Crystal & Space group & Functional & Density of states within about 0.4 eV of the Fermi level [states/eV per atom] \\
\hline
Mg$_{4}$Hf$_{4}$SbAs$_{3}$ & Amm2 & BLYP & 0.407 \\